formula	space group	system	functional	isotropic hyperfine interaction with the oxygen-17 nucleus [MHz]	anisotropic ¹⁷O hyperfine coupling constant b (A∥ = a + 2b) [MHz]	integrated spin magnetization in the atom's Voronoi volume [electrons]	l = 1 component of the spin population in the atom's PAW sphere [electrons]
monoclinic hafnium dioxide	P21/c, #14	S_O–Ti_Hf pair, charge -2, spin 1, on the O site with 3 Hf at a mean 2.08 Å, about C1 symmetry, nucleus: O with 3 Hf at 2.10 to 2.15 Å and 1 Ti at 2.22 Å, 2.22 Å from the atom with the most spin	HSE06	1.03	1.17	0.044	0.007